Task: estimate the CCSD(T)//ωB97X-D3(BJ) result for the gas-phase dissociation MgCl(OEt) → Mg(OEt) + Cl (remark: not checked against measurements).
Answer: BDE at 0 K 4.80 eV

Q: What does B2GP-PLYP-D3(BJ)//ωB97X-D3(BJ) give for Cl atom loss from gaseous MoF2Cl2 to form MoF2Cl (remark: not checked against measurements)?
A: The BDE at 0 K is 3.36 eV.